Calculations on an O vacancy with added N near the interface of amorphous Al2O3 on bixbyite In2O3(001) (0.0 Å into the bixbyite In2O3 from interface 1) with r2SCAN meta-GGA (remark: one site in one model; includes a wider rearrangement of the stack; the same calculation in HSE06 missed its lab check) yield a +3/+2 transition level above the VBM of bixbyite In₂O₃ of 0.76 eV, a +3/0 transition level above the VBM of bixbyite In₂O₃ of 0.71 eV and a +2/0 transition level above the VBM of bixbyite In₂O₃ of 0.68 eV.